DFT results

According to r²SCAN, Heusler Co2FeGe (Fm-3m) has an atomic volume of 11.6 Å3/atom. At the r2SCAN+rVV10 level, CdAsP (Pna2₁) shows a calculated band-gap energy of 1.38 eV. At the r²SCAN level, BaSrV₄N₈ (P3̄1m) shows a bulk modulus K of 95 GPa. At the r²SCAN level, BiScO₃ (R3c) shows a largest principal value of the r2SCAN BTE lattice thermal conductivity tensor at 300 K of 3.48 W/m-K. At the r²SCAN level, ThIr₂Ge₂ (P4/nmm) shows a modulus of rigidity of 70 GPa and a Young's modulus (Y) of 187 GPa. According to r²SCAN, Zr₃SiO (Cmcm) has an electron–phonon coupling constant times mean square phonon energy (r2SCAN, including any spin–orbit correction) of 263 meV² and a logarithmic average phonon frequency ω_log in r2SCAN, including any spin-orbit correction of 23.8 meV. According to r2SCAN+rVV10, CeCd(PO₄)₂ (I4̄m2) has a modulus of rigidity of 47 GPa and a Young's modulus (Y) of 127 GPa. At the r2SCAN+U level, MgMn₃Cr₈O₁₆ (P4̄m2) (remark: without scattering by spins) shows a κph,a (300 K, r2SCAN+U BTE) of 32.01 W/m-K, a lattice thermal conductivity along the b axis at 300 K (BTE, r2SCAN+U) of 32.01 W/m-K, a r²SCAN+U Boltzmann transport lattice thermal conductivity κ_lat along [001] at 300 K of 31.37 W/m-K, a maximum directional κL at 300 K from the r2SCAN+U phonon Boltzmann transport equation of 32.01 W/m-K and an average lattice thermal conductivity of the isotopically pure crystal at 300 K (BTE, r2SCAN+U) of 32.08 W/m-K. At the r²SCAN level, TlSc₄Se₃ (P6₃/mmc) shows a superconducting gap variation over the Fermi surface (r2SCAN) of 58 %, a ξ0 (clean limit, r2SCAN) of 108 nm, a r2SCAN London penetration depth λL in the clean limit of 89 nm, an electron–phonon coupling constant times mean square phonon energy in r2SCAN of 172 meV² and an ω_log (r2SCAN) of 11.4 meV. According to r2SCAN with the coupling to phonons, NdRhCu (Pnma) (spin-orbit: if heavy) has a Sommerfeld coefficient γ (r2SCAN, SOC-corrected where applicable) of 3.65 mJ/(mol K²). At the r²SCAN level, ordered TiGe₀.₂₅Si₁.₇₅ (I2₁2₁2₁) shows a net magnetization of 0.00 μ_B/atom. At the r²SCAN level, Pt2In3 (P-3m1) shows an rms Fermi velocity of 10.48 10⁵ m/s, a plasma frequency along the a axis of 5.89 eV, an unscreened plasma frequency along b of 5.89 eV and an intraband plasma frequency for c-axis polarisation of 4.17 eV. According to HSE06, Zn₂ScSbO₆ (R3) (temperature: 300) has a κph at 300 K along the most thermally conductive direction, from the BTE at the HSE06 level of 4.76 W/m-K, an average lattice thermal conductivity without isotope scattering at 300 K from the Boltzmann transport equation using HSE06 of 4.72 W/m-K, a relative weight of the four-phonon channel in the scattering of phonons that carry heat, from HSE06-based Boltzmann transport at 300 K of 14.3 %, a phonon MFP at 50% of cumulative κL at 300 K from the HSE06 Boltzmann transport equation of 44.1 nm, an aa component of the lattice thermal conductivity tensor at 300 K (phonon Boltzmann equation, DFT-HSE06) of 4.76 W/m-K and a κph,b (300 K, HSE06 BTE) of 4.76 W/m-K. According to r²SCAN, Zr3AlC (P4/mbm) (spin-orbit: if heavy) has a r2SCAN square-wire resistivity ρ (w = 8 nm, T = 300 K, any SOC correction included) of 65.0 μΩ·cm. At the r²SCAN level, a (201)-oriented surface of MgNi₃P₂ (C2/m) (no spin) shows a surface formation energy of 1.34 J/m2. According to r²SCAN, AlTi₃N₄ (Pm3̄m) has a mass density of 5.08 g/cm³, an energy relative to competing phases of 169 meV per atom, an energy of cohesion of 6.29 eV per atom and an electronic DOS g(EF) of 0.37 per eV per atom.